First-principles data

We ran HSE06 on r2SCAN geometries on a Zn atom (neighbours O at 1.96, 2.01, 2.07, 2.15 and 2.16 Å; nearest metal Ga at 2.71 Å; 2.9 Å from the defect) at interstitial H (charge +1; as a hydroxyl; nearest metals In at 2.6 Å, Zn at 2.6 Å, In at 2.6 Å, Ga at 2.7 Å and Zn at 2.9 Å) in amorphous phase of InGaZnO4 (3 K/ps quench) (remark: such values missed their lab check; a learned potential made the glass; includes a lasting rearrangement of the glass) and found that its ⁶⁷Zn C_Q is 28.0 MHz and its asymmetry ηQ of the quadrupole coupling tensor is 0.28.
We ran RPBE on MgO (Fm-3m, cubic) (in shear on (111) along [11-2], other stresses relaxed) (remark: not checked against measurements; in r2SCAN an instability sets in before the peak) and found that its engineering shear strain γ at the ideal shear strength is 38.5 %.